First-principles data

ScHfRhPt [F-43m]; r2SCAN; calculated SOC-corrected band gap: 0.00 eV